Computed values

## Rh(100) slab, initially bare, with N surface coverage of 0.9 atoms per square nanometre, 1.15 nm² cell
r2SCAN+rVV10 results
remark: its electronic state is in doubt
no. of broken back bonds (whole cell): 0

## diamond(111), with one H on each top C atom, after adsorbing 13.7 H per nm², 0.88 nm² cell
r2SCAN+rVV10 results
remark: a rebuilt layer, which a real surface needn't reach
no. of broken back bonds (whole cell): 34

## a rearranged form of bare monoclinic ZrO2(001), after adsorbing 16.8 HF per nm², 1.07 nm² cell
r2SCAN+rVV10 results
remark: a rebuilt layer, which a real surface needn't reach
no. of broken back bonds (whole cell): 14

## GaN(10-10), with one OH on each top Ga and one H on each top N, after adsorbing 2.0 HCl per nm², 0.99 nm² cell
r2SCAN+rVV10 results
no. of broken back bonds (whole cell): 0